DFT results

When Cd3Sb2O8 (I41/a) (temperature: 300) is calculated with r2SCAN meta-GGA, the κ_L,c(300 K) from DFT (r2SCAN) + phonon BTE is 1.94 W/(m K).
We ran r2SCAN meta-GGA on CdGa6As4Se4 (F-43m) and found that its clamped-ion permittivity ε_∞ computed with the r2SCAN functional is 10.18.
We ran PBE0 on Er₃Al₅O₁₂ garnet (remark: 4f moments left out) and found that its magnetization M is 0.00 Bohr magnetons per atom.
When Fe₂TiO₅ (C2/c, monoclinic) is calculated with r2SCAN+U, with HSE06's ε∞, the max. Gamma-point phonon frequency (incl. LO/TO splitting) is 792 1/cm and the refractive index for light polarised along the slowest principal axis is 2.48.
We ran r2SCAN meta-GGA on GaAlF₆ (R32, rhombohedral) and found that its largest eigenvalue of κ_lat (r2SCAN, phonon BTE, T = 300 K) is 10.83 W/(m K).
When CaBi₃O₇ (Pnma, orthorhombic) is calculated with r2SCAN meta-GGA, the theoretical density is 7.60 g/cm³, the formation energy with respect to competing phases is 112 meV atom⁻¹, the cohesive energy is 4.04 eV per atom and the density of states at the Fermi energy is 0.26 per eV per atom.
When Mg₄RhPd (F4̄3m, cubic) is calculated with r2SCAN meta-GGA, the theoretical density is 4.77 g/cm³, the formation energy with respect to competing phases is 9 meV atom⁻¹, the cohesive energy is 3.20 eV per atom and the density of states at the Fermi energy is 0.26 per eV per atom.
We ran an independent-particle absorption spectrum (r2SCAN, shifted to HSE06's gap) on CdSc₂O₄ (Pnma, orthorhombic) and found that its birefringence at 589 nm (if below the direct band gap) is 0.057, its real part of the refractive index at 589 nm (provided the direct gap exceeds the photon energy) is 2.14, its theoretical energy of the absorption threshold above the fundamental gap is 0.19 eV, its Δn(589 nm) is 0.057 and its refractive index at a wavelength of 589 nm is 2.14.
We ran r2SCAN meta-GGA on RuRh3Be16Al4 (Pm) and found that its ΔE_f is -0.55 eV per atom.
We ran r2SCAN+rVV10 on the (001) face of TaSi₂P₄ (R3m, rhombohedral) and found that its E_vac − E_F is 5.44 eV.
We ran r2SCANh on Ga₅Al₅Sb₈As₂ (P2, monoclinic) and found that its ΔE_f is -0.33 eV per atom.
When BaCuSbH (P4/nmm, tetragonal) is calculated with r2SCAN+rVV10, from the optical spectrum, the free-carrier plasma frequency ω_p is 3.54 eV.